Q: What does LDA give for monoclinic IrPtGeSi (space group Pm, no. 6) (remark: doubtful: it includes the strain energy of another functional's geometry)?
A: The formation energy is -0.60 eV atom⁻¹.

Q: What does PBE give for Fe2Co2PdPtMnNi (space group R3m) (at 3 GPa)?
A: The D(EF) is 1.193 states/eV per atom, the spin polarisation near the Fermi level is -65.61 % and the largest atomic spin magnetic moment is 3.305 Bohr magnetons.

Task: estimate the PBEsol result for inverse perovskite Ba3PbO (space group Pm-3m).
Answer: polycrystalline P-wave velocity 3.397 km s⁻¹, polycrystalline transverse sound velocity 2.032 km s⁻¹ and elastic-constant Debye temperature TD 210.5 K

Task: estimate the r2SCAN+rVV10 result for cubic Ag₂NiSn (space group Fm-3m, no. 225).
Answer: V/N 16.5 Å³ per atom